Sc$_2$C (scandium carbide) [P$\bar{3}$m1], at p = 4 GPa | PBEsol | reflectance R at λ = 589 nm: 36.87 % | index of refraction at 589 nm: 2.515 | extinction coefficient k at 589 nm: 1.892 | index of refraction at 193 nm: 1.822 | extinction coefficient k at 193 nm: 1.778